We ran RPBE on BAs (F-43m) (in compression along [110], other stresses relaxed) and found that its true compressive stress at 12% compression is 48.5 GPa, its true compressive stress at 14% compression is 57.6 GPa, its true compressive stress at 16% compression is 66.6 GPa, its true compressive stress at 18% compression is 71.6 GPa and its true compressive stress at 20% compression is 69.7 GPa.
When GaSb (gallium(III) antimonide) (F-43m, no. 216) (under uniaxial compression along [110], all other stress components relaxed) is calculated with RPBE, the true compressive stress at 0.8% compression is 0.58 GPa, the true compressive stress at 2% compression is 1.52 GPa, the true compressive stress at 4% compression is 3.17 GPa, the true compressive stress at 6% compression is 4.96 GPa, the true compressive stress at 8% compression is 6.81 GPa and the true compressive stress at 10% compression is 8.68 GPa.
We ran RPBE on ZnO (zinc(II) oxide) (P6_3mc, no. 186) (hexagonal wurtzite, compressive loading parallel to [2-1-10], cell otherwise free to deform) and found that its true compressive stress at 12% compression is 16.3 GPa.